First-principles data

Within AM05, a neutral Bi vacancy in Ba4BiSe2 (I41/amd) (28-site supercell, all Δμ = 0 relative to the elemental phases) (remark: doubtful: it includes the strain energy of another functional's geometry) is found to have a formation energy E_f of 4.22 eV. Within r²SCAN, a neutral Pd vacancy in Y2Pd2Ga3 (C2/m) (28-atom cell, from the pure elements) is found to have a formation energy E_f of 2.06 eV. A neutral Zn vacancy in Zr2ZnN (P63/mmc) (32-site supercell, all Δμ = 0 relative to the elemental phases) was studied in PBEsol, where its formation energy E_f equals 2.11 eV. Within r²SCAN, a neutral As-on-Sb antisite defect in InAl4As4Sb (R3m) (40-site supercell, all Δμ = 0 relative to the elemental phases) is found to have a formation energy E_f of -0.86 eV. Within vdW-DF2, a neutral Nb-on-Ag antisite in Nb3Mo3AgAl (R3) (32-atom cell, from the pure elements) (remark: doubtful: it includes the strain energy of another functional's geometry) is found to have a formation energy E_f of -1.28 eV. A neutral N self-interstitial in GaAlNP (Pmn21) (32-site supercell, all Δμ = 0 relative to the elemental phases) was studied in LDA (remark: doubtful: it includes the strain energy of another functional's geometry), where its formation energy E_f equals 0.18 eV. A neutral Ta-on-Te antisite defect (next to 3 Cu and 1 Ta) in Cu6TaVTe8 (P-4m2) (32-site supercell, all Δμ = 0 relative to the elemental phases) was studied in MS1 (remark: doubtful: it includes the strain energy of another functional's geometry), where its formation energy E_f equals 5.26 eV. A neutral Os vacancy in PbOsO3 (I41/amd) (40-site supercell, all Δμ = 0 relative to the elemental phases) was studied in PBEsol, where its formation energy E_f equals 2.33 eV. A neutral Pt-on-As antisite defect in YPt5As (P4/mmm) (28-site supercell, all Δμ = 0 relative to the elemental phases) was studied in r2SCAN+D3(BJ)+SOC (remark: doubtful: it includes the strain energy of another functional's geometry), where its formation energy E_f equals 1.78 eV. A neutral C interstitial in Ti3Ta3C4Si2 (P-3m1) (48-atom cell, from the pure elements) was studied in optB88-vdW (remark: doubtful: it includes the strain energy of another functional's geometry), where its formation energy E_f equals 0.44 eV. Within MACE-MPA-0 (machine-learned potential), neutral Cu in an interstitial position in Mg2STe (R3m) (64-site supercell, all Δμ = 0 relative to the elemental phases) is found to have a formation energy E_f of 1.10 eV. Within r2SCAN+D3(BJ)-ATM, neutral O in an interstitial position in ZrTi4NbN6 (P3m1) (48-site supercell, all Δμ = 0 relative to the elemental phases) is found to have a formation energy E_f of 1.04 eV. Within PBEsol, a neutral Ba vacancy in Ba2SrZn2Ga2 (R-3m) (28-site supercell, all Δμ = 0 relative to the elemental phases) is found to have a formation energy E_f of 1.84 eV. Neutral C in an interstitial position in NiHfP2 (P4/nmm) (32-site supercell, all Δμ = 0 relative to the elemental phases) was studied in HSE06 (remark: doubtful: it includes the strain energy of another functional's geometry), where its formation energy E_f equals 3.55 eV. Within BEEF-vdW, a neutral N vacancy (site 2 of 2) in Sc2N (R-3m) (24-atom cell, N-rich) (remark: doubtful: it includes the strain energy of another functional's geometry) is found to have a formation energy E_f of 4.21 eV. Within r²SCAN, a neutral O interstitial in MnFe3B4 (Pmm2) (32-atom cell, from the pure elements) is found to have a formation energy E_f of 3.73 eV. A neutral Al-on-Cu antisite defect in Pt4Cu2Al9 (P-1) (30-site supercell, all Δμ = 0 relative to the elemental phases) was studied in HSE06 (remark: doubtful: it includes the strain energy of another functional's geometry), where its formation energy E_f equals 1.20 eV. A neutral Y vacancy in Mg3Y3IrCuZn (P3) (27-atom cell, from the pure elements) was studied in MACE-MPA-0 (machine-learned potential), where its formation energy E_f equals 2.74 eV. Within LDA, a neutral Mn-on-Sn antisite in Zr6MnSn2 (P-62m) (27-atom cell, from the pure elements) (remark: doubtful: it includes the strain energy of another functional's geometry) is found to have a formation energy E_f of 3.27 eV. Within OFR2, a neutral Al-on-In antisite in InGa2Al3P6 (P3m1) (48-atom cell, from the pure elements) (remark: doubtful: it includes the strain energy of another functional's geometry) is found to have a formation energy E_f of -0.91 eV. A neutral Ti vacancy in Ta2TiC3 (P-3m1) (48-atom cell, from the pure elements) was studied in PET-OMAD-S (machine-learned potential), where its formation energy E_f equals 7.67 eV. Within SevenNet-0 (machine-learned potential), a neutral Ti vacancy (site 2 of 2) in HfZrTi2Si8 (Pm) (24-site supercell, all Δμ = 0 relative to the elemental phases) is found to have a formation energy E_f of 2.95 eV. Within MACE-MPA-0 (machine-learned potential), neutral Li in an interstitial position in Ba2SrB2O6 (C2/m) (33-site supercell, all Δμ = 0 relative to the elemental phases) is found to have a formation energy E_f of 0.19 eV. Neutral Cu in an interstitial position in La3CoGaS7 (P63) (24-site supercell, all Δμ = 0 relative to the elemental phases) was studied in PBEsol, where its formation energy E_f equals 0.53 eV.